Calculated properties

- Fe2Mn5 (C2/c): DFT (r2SCAN) Mn 3d projected DOS at the Fermi level (states/eV per Mn atom) 0.40, Fe 3d projected DOS at the Fermi level (states/eV per Fe atom) 0.47
- K2NiZr2F12·6H2O (P2_1/c): r²SCAN+U onset of opposite-spin states below the top of the valence band 0.28 eV, CBM offset between the two spin channels 0.48 eV
- AgSrSi (P-6m2): DFT (r2SCAN) optical reflectivity R at 450 nm 55 %, optical reflectivity R at 550 nm 63 %, optical reflectivity R at 633 nm 56 %, optical reflectivity R at 650 nm 53 %
- C26H16N4O4 (P-1): r²SCAN+rVV10 shifted to the HSE06 gap index of refraction at 589 nm along a principal axis tilted 58° from a 1.77, index of refraction at 589 nm along a principal axis tilted 45° from a 2.09, index of refraction at 589 nm for light polarized 31° from the c-axis 2.39